First-principles data

## RaSnSeS$_{2}$ in Pnma
r2SCAN results
electron-phonon coupling strength calculated with r2SCAN for 0.1 added electrons per atom: 0.91
logarithmic moment ω$_{log}$ of the r2SCAN Eliashberg spectral function at a doping level of 0.1 e⁻/atom: 10.5 meV
superconducting critical temperature T$_{c}$ at an electron doping of 0.1 per atom (anisotropic theory, r2SCAN): 7.3 K
superconducting critical temperature T$_{c}$ with 0.1 added electrons per atom in r2SCAN: 7.2 K